DFT results

PdCuZnAl (P4mm) | r2SCAN+D3(BJ) | electronic density of states near the Fermi level (within about 0.2 eV): 0.267 states/eV per atom | avg. Fermi velocity v<sub>F</sub>: 10.77 10⁵ m/s
monoclinic Zr<sub>3</sub>Ni<sub>4</sub>Si<sub>2</sub>Ge<sub>2</sub> (Cm) | PBEsol | atomic volume: 14.3 Å³/atom
orthorhombic TaAlCo<sub>2</sub>Cu<sub>2</sub> (Imm2) | vdW-DF3-opt1 (remark: doubtful: it includes the strain energy of another functional's geometry) | enthalpy of mixing ΔH<sub>mix</sub> from the F-43m end members TaAlCo<sub>4</sub> and TaAlCu<sub>4</sub>: -6.767 meV per atom
tetragonal Y<sub>3</sub>ZrRh<sub>4</sub> (P4/mmm), neutral vacant Rh site (Va<sub>Rh</sub>) (8-fold site), 32-atom supercell, referenced to the pure elements | PBEsol | defect formation energy: 1.60 eV
cubic CaTl<sub>3</sub> (Pm-3m), (311) surface plane, d<sub>slab</sub> = 7.2 Å | PBEsol | electronic density of states near the Fermi level (within about 0.2 eV): 0.648 states/eV per atom
monoclinic Cu<sub>8</sub>Al<sub>3</sub> (C2/m), Pb on the Al site (Pb<sub>Al</sub>) (next to 1 Al and 11 Cu), 16.7% Pb doping | r²SCAN | lattice parameter along the a axis: 8.328 Å | lattice parameter b: 3.637 Å | cell parameter along the c axis: 9.522 Å | mean dopant–neighbour distance over the 12 closest atoms: 2.733 Å | change in average atomic volume: 4.652 %
Hf2PdSi2 (Immm), (100) surface, 3.8 Å film | LDA | computed VBM–CBM gap: 0.00 eV
triclinic AuGaBrI<sub>3</sub> (P1) | LDA (remark: doubtful) | reciprocal of the direction-averaged inverse hole effective mass: 0.765 m_e
trigonal HfZr<sub>2</sub>S<sub>6</sub> (P-31m), sheet, 2-layer | rev-vdW-DF2 | cleavage energy E<sub>cl</sub>: 0.33 J m⁻²
Ti4GaC2As (P-6m2), (11-20) surface, 6.2 Å film | r²SCAN | nearest-neighbor distance averaged over all atoms: 2.171 Å | film thickness measured between the outermost atomic centers: 5.439 Å | shortest nearest-neighbor distance: 1.992 Å
trigonal MgLaNi<sub>2</sub>As<sub>2</sub> (P-3m1), (10-10) surface plane, d<sub>slab</sub> = 10.7 Å | EV93 | electronic density of states near the Fermi level (within about 0.2 eV): 0.577 states/eV per atom
tetragonal La<sub>2</sub>SbTe<sub>3</sub> (P4/nmm), P on the Te site (P<sub>Te</sub>) (site 1 of 3), 4.17% P doping | AM05 | electronic density of states near the Fermi level (within about 0.4 eV): 0.226 states/eV per atom
tetragonal La<sub>2</sub>Pd<sub>3</sub>InSn<sub>4</sub> (P-4m2), neutral vacant Sn site (Va<sub>Sn</sub>) (site 2 of 3), supercell of 30 atoms | WC | electronic density of states near the Fermi level (within about 0.4 eV): 0.469 states/eV per atom
hexagonal Y<sub>2</sub>NiGe<sub>3</sub> (P6/mmm), Zn on the Ni site (Zn<sub>Ni</sub>), substituted fraction x = 1/4 | LDA (remark: doubtful: it includes the strain energy of another functional's geometry) | substitution energy E<sub>sub</sub>: 1.12 eV
Sr2AlGeBi (P21/m) | r²SCAN | heat of formation: -0.68 eV atom⁻¹
tetragonal Ti<sub>4</sub>CuZn (P4/mmm) | optPBE-vdW (remark: doubtful: it includes the strain energy of another functional's geometry) | heat of formation: -0.14 eV atom⁻¹
orthorhombic YGe<sub>2</sub> (Fddd) | PBEsol | electronic density of states near the Fermi level (within about 0.4 eV): 0.354 states/eV per atom
FePt2Au, (11-20) film, about 8 Å thick, with Li for the outermost Au | PBEsol | electronic density of states near the Fermi level (within about 0.2 eV): 0.776 states/eV per atom | spin polarisation of the electronic states near the Fermi level: -36.45 % | max. atomic spin moment m<sub>s</sub>: 3.114 μB
BaNiAuP (P4/nmm), (100) surface, 3.9 Å film | HISS | computed direct gap E<sub>g</sub>,dir: 0.905 eV
orthorhombic Pt<sub>5</sub>Sn (Cmmm) | r²SCAN | lattice parameter along the a axis: 4.025 Å | lattice parameter b: 11.88 Å | cell parameter along the c axis: 4.001 Å
orthorhombic Hf<sub>2</sub>TiVO<sub>8</sub> (Pmmm), Sb on the Hf site (Sb<sub>Hf</sub>) (site 1 of 2), substituted fraction x = 1/6 | PBEsol | lattice parameter along the a axis: 3.096 Å | lattice parameter b: 6.583 Å | cell parameter along the c axis: 6.607 Å | mean dopant–neighbour distance over the 6 closest atoms: 2.010 Å | change in average atomic volume: -0.195 %
PtCoO<sub>2</sub> delafossite, Ag on the Pt site (Ag<sub>Pt</sub>), 25% Ag doping | WC | electronic density of states near the Fermi level (within about 0.4 eV): 0.328 states/eV per atom
tetragonal YZnIn<sub>2</sub> (P4/mmm) | HSE12s | electronic density of states near the Fermi level (within about 0.4 eV): 0.306 states/eV per atom
Mn3FeB2C2 (Pm) | r²SCAN | crystal density: 6.421 g/cm³ | nearest-neighbor distance averaged over all atoms: 1.915 Å | lattice parameter along the a axis: 4.181 Å | lattice parameter b: 2.803 Å | cell parameter along the c axis: 5.877 Å | β (conventional cell): 90.19 °
tetragonal Zr<sub>2</sub>Rh<sub>2</sub>In (P4/mbm) | PET-OMat-S (machine-learned potential) | Voigt–Reuss–Hill shear modulus: 46.41 GPa | Young's modulus (Voigt–Reuss–Hill average): 125.4 GPa | elastic stiffness coefficient c<sub>11</sub>: 194.6 GPa | elastic stiffness coefficient c<sub>12</sub>: 110.5 GPa | elastic stiffness coefficient c<sub>13</sub>: 115.5 GPa | elastic stiffness coefficient c<sub>33</sub>: 188.2 GPa
rhombohedral Bi<sub>6</sub>O<sub>8</sub>S (R-3), Ge on the Bi site (Ge<sub>Bi</sub>), 16.7% Ge doping | PBEsol | lattice parameter along the a axis: 6.917 Å | mean dopant–neighbour distance over the 5 closest atoms: 2.172 Å | change in average atomic volume: 2.584 %
CoAl2S4 (I41/amd), Hg substituting for Al, 1 in 8 | GAM (remark: not the ground state; doubtful: the moment doesn't fit the electron count, so bands are partly filled on this k-mesh) | total spin moment m<sub>s</sub> of the cell: 12.73 μB | max. atomic spin moment m<sub>s</sub>: 2.369 μB
alpha-As<sub>2</sub>Te<sub>3</sub> (C2/m), Cr on the Te site (Cr<sub>Te</sub>) (site 3 of 3), substituted fraction x = 1/18 | PBEsol (remark: doubtful: the moment doesn't fit the electron count, so bands are partly filled on this k-mesh) | total spin moment m<sub>s</sub> of the cell: 2.913 μB | max. atomic spin moment m<sub>s</sub>: 3.219 μB
La6As3TeSe2 (P-1) | r2SCAN+D4 | electronic density of states near the Fermi level (within about 0.4 eV): 0.409 states/eV per atom
TiVCrMn (P4mm), (110) surface, 4.1 Å film | PBEsol | electronic density of states near the Fermi level (within about 0.2 eV): 1.417 states/eV per atom
CaPdAlSi2 (I-4m2) | LDA | electronic density of states near the Fermi level (within about 0.2 eV): 0.224 states/eV per atom
orthorhombic Ca<sub>2</sub>MnAlO<sub>5</sub> (Ima2) | HSE06 | electronic density of states near the Fermi level (within about 0.4 eV): 0.003 states/eV per atom | max. atomic spin moment m<sub>s</sub>: 3.443 μB